DFT results

* AcThPTe (R3m): r²SCAN net spin moment 0.00 μ_B/atom
* CaWP2 (P63/mmc): r²SCAN+rVV10 net spin moment 0.00 μ_B/atom
* AuTlBr4 (C2/c, No. 15): r²SCAN+rVV10 net spin moment 0.00 μ_B/atom
* NbTi4C4N (R-3m, No. 166): r²SCAN net spin moment 0.00 μ_B/atom
* CsRuHgAs (Cmce): r²SCAN net spin moment 0.00 μ_B/atom
* As2SeS2 (P2_1, No. 4): r²SCAN+D4 net spin moment 0.00 μ_B/atom
* Zn2P2O7 (C2/c, No. 15): r²SCAN+rVV10 net spin moment 0.00 μ_B/atom
* Pd4Mg3LiSb4 (P-43m, No. 215): r²SCAN net spin moment 0.00 μ_B/atom
* KSbBr2F4 (P42/m): r²SCAN net spin moment 0.00 μ_B/atom
* B5H9 (I4mm, No. 107): r²SCAN+rVV10 net spin moment 0.00 μ_B/atom
* ScB12 (Fm-3m): r²SCAN net spin moment 0.00 μ_B/atom
* PbMg2BaH2 (P-3m1, No. 164): r²SCAN net spin moment 0.00 μ_B/atom
* Sn4Cu4Nd3 (Immm, No. 71): r²SCAN (remark: 4f moments left out) net spin moment 0.00 μ_B/atom
* ThPS (Imma, No. 74): r²SCAN net spin moment 0.00 μ_B/atom
* Li2HgGeTe4 (Pm): r²SCAN net spin moment 0.00 μ_B/atom
* MgNa2F4 (C2/m, No. 12): rev-vdW-DF2 net spin moment 0.00 μ_B/atom
* PtRhLi2 (P-6m2, No. 187): r²SCAN+rVV10 net spin moment 0.06 μ_B/atom
* Be12Au (I4/mmm, No. 139): GGA-PBE net spin moment 0.00 μ_B/atom
* TlSbF6 (R-3): r²SCAN+rVV10 net spin moment 0.00 μ_B/atom
* SrSmO4B (R32, No. 155): r²SCAN (remark: 4f moments left out) net spin moment 0.00 μ_B/atom
* LiHF2 (Pnnm): r²SCAN net spin moment 0.00 μ_B/atom
* Nb4LaKO12 (Pm, No. 6): r²SCAN net spin moment 0.00 μ_B/atom
* InCsGeTe4 (P2, No. 3): r²SCAN+rVV10 net spin moment 0.00 μ_B/atom
* FeCu2Ca3N4 (P-4m2, No. 115): GGA-PBEsol net spin moment 0.00 μ_B/atom
* VLiN2 (R-3m, No. 166): r²SCAN net spin moment 0.00 μ_B/atom
* Ga2NiCa3Ge3 (P-62m, No. 189): GGA-PBE net spin moment 0.00 μ_B/atom
* NiSi4 (P3m1): r²SCAN net spin moment 0.00 μ_B/atom
* Sn2HgMgS4 (I-42m, No. 121): r²SCAN net spin moment 0.00 μ_B/atom
* Ti2DyLiO6 (Pmc2_1, No. 26): r²SCAN (remark: 4f moments left out) net spin moment 0.00 μ_B/atom
* AuLi4N (Pmma, No. 51): r²SCAN net spin moment 0.00 μ_B/atom
* GaNH6 (P-3, No. 147): HSE06+D3 net spin moment 0.00 μ_B/atom
* Cu2InGaO4 (R-3m): r²SCAN net spin moment 0.00 μ_B/atom